Compound  Space group  System  Method  Result
Ga2SeS  P63mc  -  HSE06+D3  calculated electronic band gap 1.9 eV
Na₂LaAg(BO₃)₂  P2₁/c  temperature: 300  HSE06  highest principal lattice thermal conductivity at room temperature from the Peierls–Boltzmann equation with the HSE06 hybrid functional 0.94 W/m·K; Tr(κL)/3 of the isotope-pure crystal at room temperature from the phonon Boltzmann equation with HSE06 0.87 W/m·K; relative weight of the four-phonon channel in the scattering of phonons that carry heat, from HSE06-based Boltzmann transport at room temperature 23.1 %; MFP below which phonons contribute 50% of κ_lat at room temperature (HSE06, BTE) 5.6 nm; κph(300 K) along a from HSE06 Boltzmann transport calculations 0.88 W/m·K; phononic thermal conductivity κph parallel to the crystallographic b axis at room temperature from the BTE at the HSE06 level 0.92 W/m·K